First-principles data

With DFT (PBEsol), we obtain for Ag2PbO2 in C2/c (+1.2% biaxial strain in the (010) plane) a static permittivity of 13.9. With DFT (PBEsol), we obtain for Al1 Ga1 In2 P4 in Cm (-2.4% (100) biaxial strain) (remark: doubtful) a static permittivity of 12.5. Calculations on Be1 Li1 O4 V1 in I-4 (+2.25% (100) biaxial strain) with r2SCAN meta-GGA yield a static permittivity of 7.6. Measurements on unstrained Y2O3 (cubic, Ia-3) find a static permittivity of 15. With DFT (PBEsol), we obtain for A-type Y2O3 in P-3m1 (+1.8% shear strain between [0001] and [11-20]) a static permittivity of 19.6. With DFT (PBEsol), we obtain for As1 In3 Te4 Zn1 in P1 (using the ZnIn3AsSe4 cell parameters) (remark: doubtful) a static permittivity of 15.5. With r2SCAN meta-GGA, we obtain for F1 In1 Mo1 O4 in C2/m (pressurized to 1.5 GPa) a static permittivity of 6.5. Calculations on Be2 S1 Te3 Zn2 in P-4m2 with r2SCAN meta-GGA yield a static permittivity of 11.0. Calculations on Cl1 K1 S1 Sr1 in R3m with DFT (PBEsol) yield a static permittivity of 7.6. Calculations on Br1 F2 Na1 in P63/mmc with DFT (PBEsol) yield a static permittivity of 6.1. Calculations on Al3 Ga1 S6 in P1 with DFT (PBEsol) yield a static permittivity of 9.4. Calculations on YGaAl3N5 in Imm2 (+1.5% biaxial strain in the (100) plane) with DFT (PBEsol) yield a static permittivity of 11.1. With r2SCAN meta-GGA, we obtain for Si2GeS6 in Fdd2 a static permittivity of 6.0.